crystal	system	method	remark	wavenumber of the stiffest harmonic H mode [cm⁻¹]	Bader charge of the hydrogen atom [e]
oxygen vacancy occupied by one hydrogen atom in amorphous InGaZnO4 (quench rate 3 K/ps)	total charge -1, r(H–Zn) = 1.60 Å, r(H–In) = 1.96 Å, r(H···O) = 2.30 Å to the nearest O	DFT (r2SCAN)	a learned potential made the glass; this method's wavenumbers just missed their lab check	1552	-0.41